DFT results

- the gas-phase dissociative electron attachment e⁻ + (SiMeCl2)2 → SiMeCl2⁻ + SiMeCl2, parent molecule: 1,1,2,2-tetrachloro-1,2-dimethyldisilane: PBE0-D3(BJ)//ωB97X-D3(BJ) (remark: not checked against measurements) Eth (thermochemical, 0 K) 1.21 eV